Simulation summary

Crystal & Symmetry & System & Method & Work function [eV] \\
\hline
cubic perovskite YbCsF₃ & - & (1 1 0) surface plane, half a layer of CsYbF termination above 2 F & r2SCAN & 2.45 \\
SnZr₈ & I4/mmm, No. 139 & (1 1 0) surface plane, 3 Zr termination above 3 Zr & r2SCAN & 3.96 \\